First-principles data

HSE06 predicts that Nb2O3 (R-3, #148) has a calculated minimum direct band gap of 0.62 eV.

HSE06 gives Ga2Na2Se6Si (I4/mcm, #140) a calculated minimum direct band gap of 2.64 eV.

HSE06 gives AsBiO4 (I4_1/a, #88) a calculated minimum direct band gap of 4.58 eV, a calculated fundamental gap including spin–orbit effects of 3.86 eV, a ρ_calc of 7.62 g/cm³ and a decomposition energy (negative if stable) of 17 meV/atom. As measured, it has a density of 7.64 g/cm³ (tetrarooseveltite, scheelite type, from X-ray cell).

HSE06 gives PdSn3O8 (Cmmm) a calculated minimum direct band gap of 2.42 eV.

HSE06 gives CsFGeO (Pna2_1, #33) a calculated minimum direct band gap of 3.97 eV, a calculated fundamental gap including spin–orbit effects of 3.96 eV, a ρ_calc of 3.79 g/cm³ and a decomposition energy (negative if stable) of 43 meV/atom.

HSE06 gives As2Cs2Ge (Ibam, #72) a calculated minimum direct band gap of 1.95 eV and a calculated fundamental gap including spin–orbit effects of 1.55 eV.

HSE06 predicts that Ca3N2 (C2/m) has a calculated minimum direct band gap of 2.49 eV. Experimentally, Ca3N2 (α, anti-bixbyite, Ia-3) has a band gap of 1.55 eV.

HSE06 gives K2LuHfO3N (Pnma) a calculated minimum direct band gap of 4.28 eV.

HSE06 gives ordered In0.375Ga0.375Al0.25As (I-43m, #217) a calculated minimum direct band gap of 1.35 eV.

HSE06 gives O9Sc2Ti3 (C2/c, #15) a calculated minimum direct band gap of 4.45 eV.

HSE06 predicts that O13P4Sr3 (P-1, #2) has a calculated minimum direct band gap of 7.26 eV.

HSE06 gives ordered AgAlTe0.5Se1.5 (C2, #5) a calculated minimum direct band gap of 2.20 eV and a calculated fundamental gap including spin–orbit effects of 2.11 eV.

HSE06 predicts that MgN4Ta2 (R-3, #148) has a calculated minimum direct band gap of 3.96 eV and a calculated fundamental gap including spin–orbit effects of 3.87 eV.

HSE06 gives AlSSi2 (P-3m1, #164) a calculated minimum direct band gap of 1.53 eV, a ρ_calc of 2.13 g/cm³ and a decomposition energy (negative if stable) of 23 meV/atom.

HSE06 predicts that MgO3Sn2 (Pnma, #62) has a calculated minimum direct band gap of 2.04 eV and a calculated fundamental gap including spin–orbit effects of 1.61 eV.

r²SCAN+rVV10 predicts that Mg2O3Zn (P-3m1, #164) has a calculated minimum direct band gap of 4.00 eV.

HSE06 predicts that Cs3I4In (Im-3m, #229) has a calculated minimum direct band gap of 3.48 eV.

HSE06 predicts that ordered Mg0.5Zn0.5SiN2 (Pc, #7) has a calculated minimum direct band gap of 5.55 eV.

HSE06 predicts that BiCl4Cu (P4_122, #91) has a calculated minimum direct band gap of 2.98 eV and a calculated fundamental gap including spin–orbit effects of 2.35 eV.

HSE06 gives Th2S3F2 (Ia-3d) a calculated minimum direct band gap of 2.80 eV.

HSE06 predicts that N10Si7Sr (Pc, #7) has a calculated minimum direct band gap of 5.54 eV and a calculated fundamental gap including spin–orbit effects of 5.33 eV.

HSE06 gives As2CaO6 (P-31m, #162) a calculated minimum direct band gap of 6.16 eV, a calculated fundamental gap including spin–orbit effects of 5.85 eV, a ρ_calc of 4.60 g/cm³ and a decomposition energy (negative if stable) of -69 meV/atom.

HSE06 predicts that CdZn2Be2S5 (P1) has a calculated minimum direct band gap of 3.97 eV.

HSE06 gives Cd3Cu2Ge4S12 (I-4, #82) a calculated minimum direct band gap of 2.46 eV and a calculated fundamental gap including spin–orbit effects of 2.46 eV.